Calculated properties

Ge on Ga's site with added H near the interface of amorphous SiO2 on amorphous InGaZnO4 (model 2), 4.1 Å into the amorphous InGaZnO4 from interface 1
functional: r2SCAN meta-GGA
remark: one site in one model; not checked against measurements
hydrogen binding energy with respect to interstitial H 5.0 Å into amorphous InGaZnO4 (positive = bound), Fermi level at the valence-band maximum of amorphous InGaZnO4: -0.15 eV
binding energy (positive if bound) relative to interstitial H 5.0 Å into the amorphous InGaZnO4, Fermi level at mid-gap of amorphous InGaZnO4: -0.15 eV
E_b (positive if bound) vs. interstitial H 5.0 Å into amorphous InGaZnO4, E_F at the conduction band minimum of amorphous InGaZnO4: -0.15 eV